Compound, Theory, Remark, Result
step with initial state cyclo[C(C(C)(CH3))CCHC(CH3)(O)CHCH]* and final state cyclo[C(C(C)(CH2))CCHC(CH3)(O)CHCH]* + H* on Ru (10-11), harmonic transition-state theory on rev-vdW-DF2, this method missed its lab check on barriers, "log10 of the forward rate constant in s⁻¹ (200 °C) 8.4; log10 of the forward rate constant in s⁻¹ (300 °C) 9.1; log10 of the forward rate constant in s⁻¹ (400 °C) 9.6; log10 of the backward rate constant in s⁻¹ (300 °C, per site at unit coverages) 6.1"
surface reaction CH3CHO* + O* ⟶ CH3CO* + OH* on the Mo(110) slab, harmonic transition-state theory on rev-vdW-DF2, "this method missed its lab check on barriers; a lower path, on which other bonds change too, may exist", "log10 of the forward rate constant in s⁻¹ (200 °C, per site at unit coverages) -2.2; log10 of the forward rate constant in s⁻¹ (300 °C, per site at unit coverages) 0.5; log10 of the forward rate constant in s⁻¹ (400 °C, per site at unit coverages) 2.4; log10 of the backward rate constant in s⁻¹ (300 °C, per site at unit coverages) 5.0"